When Mg-doped rocksalt GaN with 6.25% cation substitution and charge-compensating vacancies on 2.08% of the nitrogen sites (0 GPa, Ga45Mg3N47 quasirandom supercell, single configuration) is calculated with DFT (LDA) (remark: the same calculation in r2SCAN+rVV10 missed its lab check), the ΔE relative to wurtzite is 720.6 meV per formula unit.

When a H_O center in monoclinic hafnium oxide (P21/c) (O_3c site, off-site H, defect charge -1, scattering by carriers omitted, directional average) is calculated with HSE06 (partly with r²SCAN force constants) + T-matrix and Boltzmann transport (remark: the same calculation in r2SCAN missed its lab check on dopants that give free carriers; the defect's scattering is probably a little low; the change in the bonds probably reaches beyond the atoms calculated; the host's anharmonic force constants fit less well than usual; rough, as an atom is too loosely held to be harmonic), the κ_lat(300 K) at a defect concentration of 1×10¹⁷ cm⁻³ is 13.0 W/(m K), the κL at room temperature with 1 × 10¹⁸ defects/cm³ is 13.0 W/(m K), the kL (300 K, defect conc. 1e19 cm⁻³) is 12.5 W/(m K), the lattice thermal conductivity at room temperature for a defect concentration of 1 × 10²⁰ cm⁻³ is 9.79 W/(m K) and the phonon heat conductivity for 1 × 10²¹ defects per cubic centimeter at room temperature is 5.12 W/(m K).

When CH3C* on Si-terminated CoSi2(111) is calculated with rev-vdW-DF2 (remark: this method missed its lab check), the energy of formation from CH4(g) and H2(g) is 2.39 eV.

When an O atom (bonded to 3 In and 1 Zn; 3.38 Å from the defect) at interstitial H (charge -1; as a hydroxyl; nearest metals In at 2.5 Å, Zn at 2.6 Å, In at 2.7 Å, In at 2.9 Å and In at 2.9 Å) in amorphous In-Zn-O with In:Zn = 2:1 is calculated with DFT-r2SCAN (remark: not checked against measurements; a learned potential made the glass; it may ionize in a larger cell; metals trap two of the electrons, and in HSE06 such forms are almost never as stable as charge +1; includes a lasting rearrangement of the glass; without the cell's charged background, about 0.2 eV higher per unit of positive charge; with the core hole its sign may differ), the O 1s XPS binding energy shift (initial-state approximation) referenced to the mean of all O sites in the defect-free film is -0.25 eV and the initial-state O 1s core-level shift (CLS) from the same atom's binding energy in the pristine structure is -0.25 eV.

When a Zn atom (bonded to 4 O; 2.41 Å from the defect) at an O vacancy (charge +2; the missing O was bonded to 2 In and 2 Zn; nearest metals In at 2.0 Å, Zn at 2.4 Å, In at 2.5 Å, Zn at 3.2 Å and Zn at 3.3 Å) in amorphous InGaZnO_x (In/Ga/Zn molar ratio 1/1/2) is calculated with LAK on r²SCAN geometries (remark: such values missed their lab check; a learned potential made the glass; includes a lasting rearrangement of the glass), the QCC C_Q for Zn-67 is -26.7 MHz.

When the aqueous cleavage of the Zn-O bond of Zn(OH)(H2O)2-OGa(OH)2(H2O) (a cluster model of an oxide of In, Ga, Zn or Sn, such as IGZO or ITO) by acid hydrolysis with H3O⁺ (3 more waters included explicitly, 1 mol dm⁻³ etchant, proceeds by hydrolysis) is calculated with LC-ωPBE-D3(BJ)/SMD//B3LYP-D4 (remark: this method missed its lab check; the metal has fewer neighbors than in many solids, so may react far more easily than its film; the metal may hold too few waters; ωB97M-V's barriers on metals are below measured ones; forms with a further bridge, which can be much lower, were left out), the ΔG‡ at 25 °C (maximum rise in G from the reactants or any prior minimum) is 16.5 kJ/mol and the log10 of the per-bond transition state theory rate in s⁻¹ at 25 °C in 1 M etchant is 9.9.

We ran PBEsol ΔSCF on HSE06 geometries on an N atom (bonded to 3 Si at 1.70 to 1.79 Å; 3.4 Å from the defect's centre; 3.7 Å into the amorphous Si3N4 from the interface) at a Si dangling bond (backed by two N and one O) (charge 0; spin moment 1 μB; 0.7 Å into the amorphous Si3N4 from the interface) in a stack of SiO2-on-Si3N4 structure (remark: atoms' shifts narrowly missed their lab check; one small model of the interface; the mean of any spin-split line) and found that its EB − ⟨EB⟩ for N 1s (average taken inside the amorphous Si3N4 without the defect) is 0.32 eV.

When the F_C–V_C pair in 4H-silicon carbide (4H polytype, charge 0, spin 1/2, on the quasi-cubic site of C and the quasi-cubic site of C, about C1 symmetry, nucleus: Si with 4 C at 1.85 to 1.90 Å, 2.9 Å from the atom with the most spin) is calculated with PBEsol on HSE06 geometries, the local spin population from Voronoi analysis is 0.027 electrons.

When the reaction O-H* + Ru(EtCp)(dmpd) → O-Ru(EtCp)* + Hdmpd (Ru(EtCp)(dmpd) = (2,4-dimethylpentadienyl)(ethylcyclopentadienyl)ruthenium) at a full inhibitor layer of (dimethylamino)trimethylsilane (bound by SiMe3(NMe2) + H* → SiC3H9* + C2H7N; 0.7 per nm²) on methylated amorphous SiO2 as a model for SiOCH, with 2.8 Si–CH3 nm⁻² and 1.4 OH nm⁻² (1.45 nm² supercell) is calculated with r²SCAN+rVV10 (remark: not checked against measurements; one patch of a glass that a learned potential made; the slab may have a lower form; the top may be a constrained point on the way into the layer), the ETS relative to the separated reactants is 1.08 eV and the transition-state destabilization by the inhibitor (positive if raised), inhibited minus uninhibited surface at their respective best sites is 0.65 eV.

We ran PBE0-D3(BJ)/SMD//B3LYP-D4 on Si–Ge bond cleavage in SiH2(GeH3)-GeH3 (SiGe cluster model) by OH⁻ and N(CH3)4⁺ in aqueous solution (3 extra explicit H2O, [preassociated etchant] = 1 M, associative mechanism) (remark: this method missed its lab check; the change with temperature is unreliable; a structure keeps a stray imaginary mode; the vibrations don't confirm a saddle; ωB97M-V's barriers for Ge and SiGe are far above those from measured etch rates) and found that its log10 of the Eyring rate constant per bond (s⁻¹) at 80 °C and 1 M preassociated etchant is 3.8.

When the O2 interstitial in amorphous In2O3 is calculated with DFT-r2SCAN (remark: a learned potential made the glass; not checked against measurements, and a related check on crystals missed), the standard deviation over sites beside voids of the effective correlation energy U is 0.58 eV.

When the gas-phase protolysis TaCl5 + H2O2 → Ta(OOH)Cl4 + HCl is calculated with ωB97X-D3(BJ), the molar reaction entropy ΔrS at T = 298 K and p = 1 bar is -11.4 J/(mol K) and the zero-point energy correction to the reaction enthalpy is -8.0 kJ/mol.

When an isolated pair of neutral B and Cd atoms (lowest electronic state found, relative to the separate atoms) is calculated with scalar-relativistic Hartree-Fock (remark: not checked against measurements), the interatomic potential at 0.4 Å is 949.9 eV, the interatomic potential at 0.45 Å is 698.4 eV, the interatomic potential at 0.5 Å is 528.2 eV, the interatomic potential at 0.6 Å is 309.8 eV, the interatomic potential at 0.7 Å is 180.0 eV and the interatomic potential at 0.8 Å is 107.0 eV.

When the reaction SiH3F* → SiH3* + F* on Si-terminated PtSi(011) (axes b < a < c) is calculated with RPBE//rev-vdW-DF2 (remark: not checked against measurements), the reaction energy E_rxn, non-interacting separate adsorbates is -1.37 eV.

When the reaction Mo(MeCp)(CO)2(NO) → Mo(MeCp)(CO)(NO)* + CO (Mo(MeCp)(CO)2(NO) = dicarbonyl(methylcyclopentadienyl)(nitrosyl)molybdenum) at a full inhibitor layer of (dimethylamino)trimethylsilane (bound by SiMe3(NMe2) + H* → SiC3H9* + C2H7N; 2.7 per nm²), less one molecule per cell, on amorphous Al2O3 with 7.2 OH/nm² (1.11 nm² supercell) is calculated with ωB97M-V//r²SCAN+rVV10 (remark: not checked against measurements; one patch of a glass that a learned potential made; the slab has a lower form), the reaction energy to the adsorbed products, relative to the separated reactants is -1.15 eV and the ΔE_rxn (separated reactants → separated products) is -0.75 eV.

We ran optB88-vdW//r²SCAN+rVV10 on the reaction [C4H9S]* + HfCl4 → Cl* + [C4H9S]HfCl3 at a full inhibitor layer of butanethiol (bound by BuSH → C4H9S* + H*; 5.1 per nm²) on pristine C54-TiSi2(001) (1.57 nm² supercell) (remark: not checked against measurements; other bonds change too; the slab has a lower form) and found that its reaction energy to the adsorbed products, relative to the separated reactants is 0.32 eV and its ΔE_rxn (separated reactants → separated products) is 1.17 eV.